Computed values

1. Sr$_{2}$HfPtO$_{6}$ (space group C2/m), In incorporated on the Hf sublattice, 1 in 4: HISS (remark: doubtful: the k-points may have missed a band edge, or a crossing of bands) computed HOMO-LUMO gap 0.138 eV